Calculated properties

compound, space group, system, theory, remark, lowest optical phonon at the zone centre (negative if imaginary) [cm⁻¹]
Cr6AlSi, P4/mmm, -, PBEsol, doubtful, 175.8
V2Ta3Nb2C7, R3m, -, PET-OMAD-S (machine-learned potential), -, 64.36
Au3Sn, Pmmn, -, MACE-MPA-0 (machine-learned potential), -, 15.94
CaPd4O8, #166, -, PET-OMat-S (machine-learned potential), -, 124.0
CoNi2Ga, P4/mmm, -1% biaxial strain in the (001) plane, HSE06, -, 177.4
C16Cl8N2, #2, -, HSE06+D3(BJ), -, 28.31
CrIr2Zn, #123, -, SOGGA, -, 104.3
Ba4Mg3Zn, P4/mmm, -, LDA, -, 40.10
BaLaTi2O5, #123, -, SevenNet-l3i5 (machine-learned potential), -, 76.05
AgCuCoSn, Pmmm, +3% shear strain between [010] and [100], HSE06, -, 72.62
Rb2CaMgSb2, #115, -, PBEsol, -, 58.03
Cu6AuSn, P-6m2, -, PBEsol, -, 74.14
Co5Pd, #164, -, PBEsol, -, 72.68
Nb5WV4, P4/mmm, -, PET-OMat-S (machine-learned potential), -, -32.04
TaAg5, C2/m, -, PET-OMat-S (machine-learned potential), -, 58.31
HfNi3Si4, #6, -, PET-OMat-S (machine-learned potential), -, 100.3
FeCo3Pd, #44, -, MACE-MPA-0 (machine-learned potential), -, 99.06
SnC12Si, #160, -, PET-OMat-S (machine-learned potential), -, 27.80
Co5AlCu, I4mm, -, PET-OMat-S (machine-learned potential), -, 110.0
La3ZnO, #221, -, MACE-MPA-0 (machine-learned potential), -, 33.72
In4PSb3, #121, -, SOGGA, -, 39.65
ScPtAu2, P4/mmm, -, SevenNet-0 (machine-learned potential), -, 53.56
Cu3S2Se, #160, -, PET-OMat-S (machine-learned potential), -, 49.28
Hf5Fe4Au, P4/mmm, -, r2SCAN, -, 37.80
Cu4In3Sn3, P3m1, -, PET-OMat-S (machine-learned potential), -, 44.96
TaNbIr, #69, -, HSE06, -, 94.30
Be2SnGeSb4, I-4, -, MACE-MPA-0 (machine-learned potential), -, 61.70
Pb6S2SeTe3, #47, -, PET-OMat-S (machine-learned potential), -, -78.76
Na2H11PO8, #31, "ε = +3% along [100], all other strain components zero", rVV10, -, 57.18
In2Al2PSb3, #115, -, PET-OMat-S (machine-learned potential), -, 44.90
MnNi7, #65, -, PET-OMat-S (machine-learned potential), -, 147.6
Hf5C4As, Immm, -, PBEsol, -, 63.51